Calculated properties

- wurtzite AlN (space group P63mc), C on N's site next to a vacancy of N, charge +3, spin 1/2, about Cs symmetry, nucleus: Al with 4 N at 1.88 to 1.92 Å, 4.82 Å from the atom with the most spin, mean of 2 alike: HSE06 quadrupole coupling eQVzz/h of ²⁷Al 2.45 MHz, field-gradient asymmetry η 0.80, net spin on the atom (in its Voronoi cell) 0.006 electrons, net s spin on the atom (in its PAW sphere) 0.001 electrons, net p spin on the atom (in its PAW sphere) 0.003 electrons, net d spin on the atom (in its PAW sphere) 0.001 electrons
- corundum (alumina), point defect As_{Al}, charge -3, spin 1/2, about C1 symmetry, nucleus: Al with 6 O at 1.83 to 1.98 Å, 4.56 Å from the atom with the most spin: DD-PBE0 on HSE06 geometries (remark: this charge is never the stable one) quadrupole coupling eQVzz/h of ²⁷Al -3.10 MHz, net spin on the atom (in its Voronoi cell) 0.006 electrons